{"formula": "In3GaSe4", "sg": "R3m", "xc": "rVV10", "formation energy from the elements [eV atom⁻¹]": -0.5}
{"formula": "C2 V2 Zr1", "sg": "R-3m", "xc": "r2SCAN-L", "formation energy from the elements [eV atom⁻¹]": -0.6}
{"formula": "Sc3GaAl2N6", "sg": "P-3m1", "xc": "DFT-PBEsol", "formation energy from the elements [eV atom⁻¹]": -1.4}
{"formula": "Hf4Ru", "sg": "I4/m", "xc": "optPBE-vdW", "formation energy from the elements [eV atom⁻¹]": -0.3}
{"formula": "Pt2 Ta5 Zr1", "sg": "P-4m2", "xc": "SG4", "formation energy from the elements [eV atom⁻¹]": -0.4}
{"formula": "ordered Ba0.75Ca0.25Se", "sg": "Cmmm", "xc": "mBEEF", "formation energy from the elements [eV atom⁻¹]": -2.3}
{"formula": "tricopper antimonide (Cu3Sb)", "sg": "I4/mmm", "xc": "vdW-DF-cx", "formation energy from the elements [eV atom⁻¹]": 0.1, "experimental value": "Cu3Sb (phase not stated): formation enthalpy = -2.5 kcal/mol (298 K)"}
{"formula": "Ru3 Ti2 Zr1", "sg": "P4/mmm", "xc": "DFT-r2SCAN", "formation energy from the elements [eV atom⁻¹]": -0.8}